When CaMnSb₃ [Pbcm] is calculated with Meep, on r2SCAN, the contrast of the mask's dense lines is 92.8 % and the mask's difference in best focus between two pitches is 12.0 nm.

We ran r²SCAN on the (01-15) surface of ScMg8N2 [P-3m1] and found that its work function is 3.66 eV.

When NaLa₂BiTeSe (0001) [P3̄m1] is calculated with r2SCAN+rVV10, the surface energy is 0.44 J/m2.

We ran phonons alone in r2SCAN, at 300 K on Nb5Mo3 [Im-3m] (spin-orbit: if heavy) and found that its phonon-limited resistivity at 300 K is 8.04 μΩ cm and its mean free path of electrons at 300 K in r2SCAN, with any correction for spin-orbit coupling is 8.2 nm.

When CdTe2 [Pbca] (temperature: 600, bands: hse06, carriers: holes, doping: 19) is calculated with AMSET without the carriers' screening of phonons (r2SCAN's bands fitted to HSE06's, with spin-orbit coupling), the mobility of holes at 600 K by AMSET is 19 cm²/(V s), the mobility of holes at 600 K by AMSET along the second-best axis is 18 cm²/(V s), the share of polar phonons in the pure crystal's scattering of holes at 600 K is 93 %, the rate at which polar phonons scatter holes in the pure crystal at 600 K is 146.1 per ps, the mobility with 10¹⁹ holes per cm³ at 600 K by AMSET is 17 cm²/(V s) and the conductivity with 10¹⁹ holes per cm³ at 600 K by AMSET is 28 S/cm.

When As₂Te₃ [P2₁/c] (temperature: 300, bands: hse06, carriers: holes, doping: 19) is calculated with strained cells' stresses (r2SCAN+rVV10), the longitudinal modulus, as AMSET was given it is 31 GPa.

We ran r2SCAN+U on Mg₃VO₄ [R3̄m] (remark: without scattering by spins) and found that its lattice thermal conductivity along a at 300 K by the Boltzmann equation in r2SCAN+U is 32.65 W/(m K), its lattice thermal conductivity along b at 300 K by the Boltzmann equation in r2SCAN+U is 32.65 W/(m K), its lattice thermal conductivity along c at 300 K by the Boltzmann equation in r2SCAN+U is 21.35 W/(m K), its lattice thermal conductivity in its best direction at 300 K by the Boltzmann equation in r2SCAN+U is 32.65 W/(m K) and its mean lattice thermal conductivity with one isotope of each element at 300 K by the Boltzmann equation in r2SCAN+U is 31.33 W/(m K).

We ran r²SCAN on ZrSnO4 [Cmmm] (temperature: 300) and found that its lattice thermal conductivity along c at 300 K by the Boltzmann equation in r2SCAN is 39.44 W/(m K).